{"formula": "AgPAsI", "sg": "Pmm2", "xc": "PBEsol", "lattice parameter along the a axis [Å]": 3.569, "cell length b [Å]": 4.283, "lattice parameter c [Å]": 6.005}
{"formula": "calcium diazenide", "sg": "I4/mmm", "case": "(1 0 0)-oriented surface, film 7.2 angstroms in thickness", "xc": "PBE", "mean NN distance [Å]": 1.624, "slab thickness between the outermost nuclei [Å]": 5.598, "closest atom–atom distance [Å]": 1.199}